Simulation summary

When Au₂Pd₂Ti (P2₁/m) is calculated with r²SCAN, the absorption of a small sphere in water (400 to 700 nm) is 8.8 μm²/μm³ and the absorption of a small sphere in water (700 to 1350 nm) is 4.4 μm²/μm³. When Ba₅Br₂O₉Os₂ (P6₃/mmc) is calculated with r²SCAN, the energy above hull is 0.0 meV/atom, the cohesive energy is 5.39 eV/atom, the density is 5.92 g/cm³ and the formation energy with spin-orbit coupling is -2.356 eV/atom. When ZrTiCu2Sn4 (P4mm) is calculated with r²SCAN, the states at Fermi level with spin-orbit coupling is 0.57 per eV per atom. When AgGa₃Ti₂ (Imm2) is calculated with r²SCAN, the mean interband ε2 from 800 to 2500 nm is 36. When Mg₈Pd₄Sr (I4/mmm) is calculated with r²SCAN, the interband ε2 (0.5 eV) is 118, the interband ε2 (0.75 eV) is 48, the interband ε2 (1 eV) is 28, the interband ε2 (1.25 eV) is 20, the interband ε2 (1.5 eV) is 14 and the interband ε2 (2 eV) is 9.5. When Al₃CuTi₁₂ (P4/mmm) is calculated with r²SCAN, the nearest neighbours (Ti–Cu) is 2.82 Å, the nearest neighbours (Ti–Ti) is 2.82 Å and the nearest neighbours (Ti–Al) is 2.84 Å. When CuPdTiZr (P4mm) is calculated with r²SCAN, the interband ε2 (3 eV) is 13 and the interband ε2 (5 eV) is 8.3. When Ge₄Pd (P4/nbm) is calculated with r2SCAN+rVV10, the volume is 18.0 Å³/atom. We ran r²SCAN on Fe₂MnSn (I4mm) and found that its reflectance (450 nm) is 52 %, its reflectance (550 nm) is 53 %, its reflectance (633 nm) is 57 % and its reflectance (650 nm) is 57 %. When Fr₄O₅Te (I4) is calculated with r2SCAN+rVV10, the field gradient Vzz (Fr) is -28.8 ×10²¹ V/m², the field gradient's asymmetry (Fr) is 0.91, the field gradient Vzz (Te) is 5.12 ×10²¹ V/m² and the field gradient's asymmetry (Te) is 0.00. We ran r²SCAN on Ga₃NiSr (Cmcm) and found that its colour CIELAB (L*) is 80, its colour CIELAB (a*) is 0.00, its colour CIELAB (b*) is 10 and its colour CIELAB (C*) is 10. We ran r²SCAN on BeLi₂O₄Ti (I-4) and found that its electron mass (in the ab plane) is 23 m_e and its electron mass (along c) is 14 m_e. When LaZn3 (Pmmn) is calculated with r²SCAN, the mean Bader charge (La) is 1.35 e and the mean Bader charge (Zn) is -0.45 e. When CeK₂Li₂O₄ (C2/m) is calculated with r²SCAN, the hole mass (at 2° from the normal to the bc plane) is 3.5 m_e, the hole mass (along b) is 3.6 m_e and the hole mass (at 2° from c) is 8.9 m_e. We ran HSE06 on Sr2EuReO6 (P21/c) and found that its calculated band gap is 0.61 eV. When Cl₁₈K₂MnNb₆ (R-3) is calculated with r2SCAN+U, the elastic constant (C11) is 48.9 GPa, the elastic constant (C12) is 16.3 GPa, the elastic constant (C13) is 17.6 GPa, the elastic constant (C33) is 62.5 GPa, the elastic constant (C44) is 18.4 GPa and the elastic constant (C14) is -2.6 GPa. When Al₄Pd₃Y₂Zn (P-4m2) is calculated with r²SCAN, the colour CIELAB (L*) is 83, the colour CIELAB (a*) is 0.00, the colour CIELAB (b*) is 20 and the colour CIELAB (C*) is 20. We ran r²SCAN on GeMgP (R-3m) and found that its volume is 22.5 Å³/atom. When kroehnkite Na₂Cu(SO₄)₂·2H₂O is calculated with r2SCAN+U, the site moments (Cu) is 0.76 μB. We ran r²SCAN on Ga₆In₂Zn (P2/m) and found that its electrons per atom (filled shells, Ga 4s) is 1.2, its band centre from the Fermi level (filled shells, Ga 4s) is -5.61 eV, its electrons per atom (filled shells, Ga 4p) is 2.0 and its band centre from the Fermi level (filled shells, Ga 4p) is -3.94 eV. We ran r²SCAN on GaHfIrNi (F-43m) and found that its states at the Fermi level per eV per atom of its element (Hf 5d) is 0.12, its states at the Fermi level per eV per atom of its element (Ni 3d) is 0.25, its states at the Fermi level per eV per atom of its element (Ir 5d) is 0.13, its states at the Fermi level per eV per atom of its element (Ga 4s) is 0.012 and its states at the Fermi level per eV per atom of its element (Ga 4p) is 0.068. We ran r²SCAN on AgCu₄In (F-43m) and found that its volume is 14.1 Å³/atom. We ran r²SCAN on CuPt₅Si (P4/mmm) and found that its calculated band gap is 0.00 eV. We ran r²SCAN on Ag₂F₇Zr (C2/c) and found that its hole mass (at 2° from a) is 4.3 m_e, its hole mass (along b) is 8.0 m_e and its hole mass (at 2° from the normal to the ab plane) is 23 m_e.